Computed values

CCrNa₃O₇Si [#11]
functional: r²SCAN+U
volume: 11.4 Å³/atom

CdF₉K₃Mn₂ [#164]
functional: r²SCAN+U
volume: 15.4 Å³/atom

Br₃NRa₃ [#12]
functional: r²SCAN+rVV10
volume: 38.0 Å³/atom

RhS₈V₃ [#5]
functional: r²SCAN+rVV10
volume: 18.3 Å³/atom

LiCe2NiS5 [Cmc21]
functional: r2SCAN
volume: 19.8 Å³/atom

GaSn₃Sr₄ [#25]
functional: r2SCAN
volume: 34.0 Å³/atom

Rb2SrNpS4 [P2/m]
functional: r²SCAN+rVV10
volume: 29.1 Å³/atom

NaUSiO5 [C2/c]
functional: r²SCAN+U
volume: 14.1 Å³/atom